First-principles data

1. amorphous indium-gallium oxide (1:1 In:Ga), O atom (bonded to 2 In and 2 Ga; 3.84 Å from the defect) at interstitial H (charge -1; as H on metal; nearest metals Ga at 1.7 Å, Ga at 2.0 Å, In at 3.1 Å, In at 3.1 Å and In at 3.3 Å): LAK on r2SCAN geometries (remark: such values missed their lab check; a learned potential made the glass; usually not the lowest form at this charge) C_Q (e²qQ/h) of ¹⁷O 2.73 MHz
2. amorphous indium-gallium oxide (2:1 In:Ga), O atom (bonded to 2 In and 2 Ga at 1.91 to 2.33 Å), pristine, quenched model 8: r2SCAN with semicore states (remark: such values missed their lab check; a learned potential made the glass) C_Q (e²qQ/h) of ¹⁷O 1.56 MHz
3. amorphous Ga-Zn oxide (Ga:Zn = 5:1), O atom (bonded to 3 Ga; 3.36 Å from the defect) at interstitial H (charge -1; as a hydroxyl; nearest metals Zn at 2.3 Å, Ga at 2.3 Å, Ga at 2.4 Å, Ga at 2.7 Å and Ga at 3.0 Å): LAK on r2SCAN geometries (remark: such values missed their lab check; a learned potential made the glass; metals trap two of the electrons; includes a lasting rearrangement of the glass) C_Q (e²qQ/h) of ¹⁷O 5.09 MHz
4. amorphous indium-zinc oxide (1:5 In:Zn), O atom (bonded to 4 Zn; 3.29 Å from the defect) at an O vacancy (charge +2; the missing O was bonded to 1 In and 2 Zn; nearest metals In at 2.1 Å, Zn at 2.3 Å, Zn at 2.4 Å, Zn at 3.1 Å and Zn at 3.1 Å): LAK on r2SCAN geometries (remark: such values missed their lab check; a learned potential made the glass) C_Q (e²qQ/h) of ¹⁷O 3.99 MHz
5. amorphous In-Ga-Zn-O (In:Ga:Zn = 2:1:3), O atom (bonded to 2 In and 2 Zn; 3.29 Å from the defect) at an O vacancy (charge +2; the missing O was bonded to 2 In and 2 Zn; nearest metals Zn at 1.8 Å, In at 2.6 Å, Zn at 2.6 Å, In at 2.7 Å and In at 3.4 Å): HSE06 on r2SCAN geometries (remark: such values missed their lab check; a learned potential made the glass; includes a lasting rearrangement of the glass) C_Q (e²qQ/h) of ¹⁷O -2.33 MHz
6. amorphous indium-zinc oxide (5:1 In:Zn), O atom (bonded to 3 In and 1 Zn; 3.86 Å from the defect) at an O vacancy (charge +2; the missing O was bonded to 3 In; nearest metals In at 1.9 Å, In at 2.0 Å, In at 2.2 Å, In at 3.7 Å and In at 3.9 Å): LAK on r2SCAN geometries (remark: such values missed their lab check; a learned potential made the glass) C_Q (e²qQ/h) of ¹⁷O -2.91 MHz
7. non-crystalline Ga2O3, O atom (bonded to 3 Ga; 3.29 Å from the defect) at an O vacancy (charge +2; the missing O was bonded to 3 Ga; nearest metals Ga at 1.7 Å, Ga at 2.1 Å, Ga at 2.8 Å, Ga at 3.1 Å and Ga at 3.6 Å): HSE06 on r2SCAN geometries (remark: such values missed their lab check; a learned potential made the glass; includes a lasting rearrangement of the glass) C_Q (e²qQ/h) of ¹⁷O 6.73 MHz
8. amorphous indium-zinc oxide (2:1 In:Zn), O atom (bonded to 2 In and 2 Zn; 3.87 Å from the defect) at interstitial H (charge +1; as a hydroxyl; nearest metals Zn at 2.3 Å, In at 2.6 Å, In at 2.7 Å, In at 2.8 Å and In at 3.0 Å): DFT (r2SCAN) (remark: such values missed their lab check; a learned potential made the glass) C_Q (e²qQ/h) of ¹⁷O 1.46 MHz, EFG asymmetry parameter η 0.78
9. amorphous indium-gallium oxide (1:5 In:Ga), O atom (bonded to 3 Ga; 3.68 Å from the defect) at an O vacancy (charge +2; the missing O was bonded to 1 In and 2 Ga; nearest metals Ga at 2.2 Å, Ga at 2.4 Å, Ga at 2.8 Å, Ga at 2.8 Å and In at 2.9 Å): LAK on r2SCAN geometries (remark: such values missed their lab check; a learned potential made the glass) C_Q (e²qQ/h) of ¹⁷O 4.83 MHz
10. amorphous In-Ga-Zn-O (In:Ga:Zn = 2:1:2), O atom (bonded to 1 In, 1 Ga and 1 Zn; to 2 In, 1 Ga and 1 Zn without the defect; 2.38 Å from the defect) at an O vacancy (charge +2; the missing O was bonded to 2 In and 1 Zn; nearest metals In at 2.3 Å, Zn at 2.6 Å, Zn at 2.8 Å, In at 2.9 Å and Zn at 3.2 Å): HSE06 on r2SCAN geometries (remark: such values missed their lab check; a learned potential made the glass) C_Q (e²qQ/h) of ¹⁷O 4.60 MHz
11. amorphous In-Zn oxide (In:Zn = 1:1), O atom (bonded to 1 In and 3 Zn; 2.55 Å from the defect) at an O vacancy with one H 2.3 Å away (charge -1; as H on metal; the missing O was bonded to 1 In and 3 Zn; the metals nearest to the vacant site are In at 1.9 Å, Zn at 2.0 Å, Zn at 2.2 Å, Zn at 2.2 Å and In at 3.0 Å): LAK on r2SCAN geometries (remark: such values missed their lab check; a learned potential made the glass; it may ionize in a larger cell; metals trap two of the electrons, and in HSE06 such forms are almost never as stable as charge +1) C_Q (e²qQ/h) of ¹⁷O 2.96 MHz
12. amorphous In-Ga-Zn-O (In:Ga:Zn = 2:3:1), O atom (bonded to 2 In and 2 Ga at 1.89 to 2.42 Å), pristine, quenched model 5: LAK on r2SCAN geometries (remark: such values missed their lab check; a learned potential made the glass) C_Q (e²qQ/h) of ¹⁷O -3.48 MHz
13. amorphous In-Ga-Zn-O (In:Ga:Zn = 3:1:1), O atom (bonded to 4 In; 3.35 Å from the defect) at interstitial H (charge -1; as a hydroxyl; nearest metals Zn at 2.6 Å, In at 2.9 Å, In at 2.9 Å, Ga at 3.0 Å and In at 3.1 Å): HSE06 on r2SCAN geometries (remark: such values missed their lab check; a learned potential made the glass; it may ionize in a larger cell; metals trap two of the electrons, and in HSE06 such forms are almost never as stable as charge +1) C_Q (e²qQ/h) of ¹⁷O 2.52 MHz
14. amorphous indium-zinc oxide (1:3 In:Zn), O atom (bonded to 4 Zn; 2.81 Å from the defect) at an O vacancy with one H 2.5 Å away (charge -1; as H on metal; the missing O was bonded to 1 In and 3 Zn; the metals nearest to the vacant site are Zn at 1.5 Å, Zn at 1.7 Å, In at 2.1 Å, Zn at 2.1 Å and Zn at 3.1 Å): HSE06 on r2SCAN geometries (remark: such values missed their lab check; a learned potential made the glass; it may ionize in a larger cell; metals trap two of the electrons, and in HSE06 such forms are almost never as stable as charge +1) C_Q (e²qQ/h) of ¹⁷O 2.72 MHz
15. amorphous In-Ga-Zn-O (In:Ga:Zn = 1:1:2), O atom (bonded to 1 In and 3 Zn; 3.63 Å from the defect) at an O vacancy (charge 0; the missing O was bonded to 1 In, 1 Ga and 2 Zn; nearest metals Zn at 1.8 Å, In at 1.9 Å, Zn at 1.9 Å, Ga at 2.5 Å and Zn at 3.4 Å): HSE06 on r2SCAN geometries (remark: such values missed their lab check; a learned potential made the glass) C_Q (e²qQ/h) of ¹⁷O 4.02 MHz
16. amorphous In-Ga-Zn-O (In:Ga:Zn = 1:4:1), O atom (bonded to 3 Ga; 2.29 Å from the defect) at an O vacancy (charge 0; the missing O was bonded to 1 In and 3 Ga; nearest metals Ga at 1.5 Å, Ga at 2.0 Å, Ga at 2.4 Å, In at 2.5 Å and Ga at 3.2 Å): LAK on r2SCAN geometries (remark: such values missed their lab check; a learned potential made the glass) C_Q (e²qQ/h) of ¹⁷O 4.13 MHz
17. amorphous In-Ga-Zn-O (In:Ga:Zn = 1:1:4), O atom (bonded to 4 Zn; 3.47 Å from the defect) at an O vacancy (charge 0; the missing O was bonded to 1 In and 2 Zn; nearest metals Zn at 1.6 Å, Zn at 1.7 Å, In at 1.8 Å, Zn at 2.8 Å and In at 3.0 Å): DFT (r2SCAN) (remark: such values missed their lab check; a learned potential made the glass) C_Q (e²qQ/h) of ¹⁷O -0.96 MHz, EFG asymmetry parameter η 0.76
18. amorphous gallium-zinc oxide (2:1 Ga:Zn), O atom (bonded to 2 Ga and 1 Zn; to 3 Ga without the defect; 2.54 Å from the defect) at interstitial H (charge +1; as a hydroxyl; nearest metals Ga at 2.4 Å, Zn at 2.5 Å, Zn at 2.6 Å, Ga at 2.7 Å and Ga at 3.0 Å): HSE06 on r2SCAN geometries (remark: such values missed their lab check; a learned potential made the glass; includes a lasting rearrangement of the glass) C_Q (e²qQ/h) of ¹⁷O 5.36 MHz
19. amorphous gallium-zinc oxide (1:2 Ga:Zn), O atom (bonded to 2 Ga and 1 Zn; 3.30 Å from the defect) at an O vacancy holding two H (charge 0; as two H on metals; the missing O was bonded to 1 Ga and 3 Zn; nearest metals Ga at 1.8 Å, Zn at 2.1 Å, Zn at 2.2 Å, Zn at 3.1 Å and Zn at 3.2 Å): LAK on r2SCAN geometries (remark: such values missed their lab check; a learned potential made the glass; includes a lasting rearrangement of the glass) C_Q (e²qQ/h) of ¹⁷O 5.64 MHz
20. amorphous gallium-zinc oxide (1:5 Ga:Zn), O atom (bonded to 4 Zn at 1.96 to 2.06 Å), pristine, quenched model 7: LAK on r2SCAN geometries (remark: such values missed their lab check; a learned potential made the glass) C_Q (e²qQ/h) of ¹⁷O 3.35 MHz
21. amorphous indium-gallium oxide (1:2 In:Ga), O atom (bonded to 1 In and 2 Ga; 3.46 Å from the defect) at an O vacancy holding one H (charge -1; as H on metal; the missing O was bonded to 3 Ga; nearest metals Ga at 1.9 Å, Ga at 2.1 Å, Ga at 2.4 Å, Ga at 2.7 Å and Ga at 3.4 Å): LAK on r2SCAN geometries (remark: such values missed their lab check; a learned potential made the glass; it may ionize in a larger cell; metals trap two of the electrons, and in HSE06 such forms are almost never as stable as charge +1; the sign means little, as η is near 1) C_Q (e²qQ/h) of ¹⁷O -4.76 MHz
22. amorphous In-Ga-Zn oxide (In:Ga:Zn = 4:1:1), O atom (bonded to 2 In and 1 Ga; 3.14 Å from the defect) at interstitial H (charge -1; as H on metal; nearest metals In at 1.8 Å, In at 2.1 Å, Zn at 3.0 Å, In at 3.1 Å and In at 3.4 Å): LAK on r2SCAN geometries (remark: such values missed their lab check; a learned potential made the glass; usually not the lowest form at this charge) C_Q (e²qQ/h) of ¹⁷O 3.22 MHz
23. amorphous In-Ga-Zn-O (In:Ga:Zn = 3:2:1), O atom (bonded to 2 In and 2 Ga; 2.74 Å from the defect) at interstitial H (charge +1; as a hydroxyl; nearest metals Ga at 2.4 Å, Ga at 2.6 Å, Ga at 2.6 Å, In at 2.6 Å and In at 2.9 Å): LAK on r2SCAN geometries (remark: such values missed their lab check; a learned potential made the glass) C_Q (e²qQ/h) of ¹⁷O -2.26 MHz
24. amorphous In-Ga-Zn oxide (In:Ga:Zn = 1:3:6), O atom (bonded to 2 Ga and 1 Zn; 3.08 Å from the defect) at an O vacancy (charge +2; the missing O was bonded to 4 Zn; nearest metals Zn at 2.4 Å, Zn at 2.8 Å, Zn at 3.0 Å, Zn at 3.1 Å and Ga at 3.6 Å): HSE06 on r2SCAN geometries (remark: such values missed their lab check; a learned potential made the glass; includes a lasting rearrangement of the glass) C_Q (e²qQ/h) of ¹⁷O 5.79 MHz
25. non-crystalline In2O3, O atom (bonded to 4 In at 2.06 to 2.37 Å), pristine, quenched model 6: r2SCAN with semicore states (remark: such values missed their lab check; a learned potential made the glass) C_Q (e²qQ/h) of ¹⁷O 2.12 MHz
26. amorphous In-Ga-Zn oxide (In:Ga:Zn = 1:2:1), O atom (bonded to 1 Ga and 2 Zn; 3.24 Å from the defect) at an O vacancy (charge 0; the missing O was bonded to 1 In and 2 Ga; nearest metals Ga at 1.6 Å, Ga at 1.6 Å, In at 2.9 Å, Ga at 3.1 Å and Zn at 3.1 Å): LAK on r2SCAN geometries (remark: such values missed their lab check; a learned potential made the glass) C_Q (e²qQ/h) of ¹⁷O 4.16 MHz
27. amorphous indium-gallium oxide (3:1 In:Ga), O atom (bonded to 2 In and 2 Ga at 1.96 to 2.26 Å), pristine, quenched model 5: r2SCAN with semicore states (remark: such values missed their lab check; a learned potential made the glass; the sign means little, as η is near 1) C_Q (e²qQ/h) of ¹⁷O -2.71 MHz
28. amorphous In-Ga-Zn-O (In:Ga:Zn = 4:2:3), O atom (bonded to 2 In and 2 Ga; 2.76 Å from the defect) at an O vacancy with one H 2.8 Å away (charge -1; as H on metal; the missing O was bonded to 3 In; the metals nearest to the vacant site are In at 1.9 Å, In at 2.0 Å, In at 2.5 Å, In at 3.1 Å and In at 3.2 Å): LAK on r2SCAN geometries (remark: such values missed their lab check; a learned potential made the glass; metals trap two of the electrons, and in HSE06 such forms are almost never as stable as charge +1) C_Q (e²qQ/h) of ¹⁷O -2.05 MHz
29. amorphous gallium-zinc oxide (1:1 Ga:Zn), O atom (bonded to 2 Ga and 1 Zn; 3.18 Å from the defect) at an O vacancy holding two H (charge +2; as one H on metal and a hydroxyl; the missing O was bonded to 2 Ga and 1 Zn; nearest metals Ga at 1.8 Å, Zn at 2.2 Å, Ga at 2.9 Å, Zn at 3.1 Å and Ga at 3.2 Å): DFT (r2SCAN) (remark: such values missed their lab check; a learned potential made the glass) C_Q (e²qQ/h) of ¹⁷O 5.47 MHz, EFG asymmetry parameter η 0.60
30. amorphous In-Ga-Zn-O (In:Ga:Zn = 5:1:3), O atom (bonded to 3 In and 1 Zn; 3.30 Å from the defect) at an O vacancy with one H 3.0 Å away (charge -1; as H on metal; the missing O was bonded to 1 Ga and 2 Zn; the metals nearest to the vacant site are Ga at 1.6 Å, Zn at 1.7 Å, Zn at 2.0 Å, Zn at 3.0 Å and Zn at 3.2 Å): HSE06 on r2SCAN geometries (remark: such values missed their lab check; a learned potential made the glass; it may ionize in a larger cell; metals trap two of the electrons, and in HSE06 such forms are almost never as stable as charge +1) C_Q (e²qQ/h) of ¹⁷O 1.87 MHz
31. amorphous phase of InGaZnO4 (3 K/ps quench), O atom (bonded to 1 In and 3 Zn at 1.85 to 2.13 Å), pristine, quenched model 6: LAK on r2SCAN geometries (remark: such values missed their lab check; a learned potential made the glass; the sign means little, as η is near 1) C_Q (e²qQ/h) of ¹⁷O 2.60 MHz
32. amorphous In-Ga-Zn oxide (In:Ga:Zn = 10:1:1), O atom (bonded to 4 In; 3.94 Å from the defect) at interstitial H (charge -1; as H on metal; nearest metals In at 1.8 Å, In at 2.6 Å, In at 2.9 Å, In at 3.0 Å and In at 3.1 Å): LAK on r2SCAN geometries (remark: such values missed their lab check; a learned potential made the glass; the structure isn't a minimum in HSE06; usually not the lowest form at this charge) C_Q (e²qQ/h) of ¹⁷O 1.55 MHz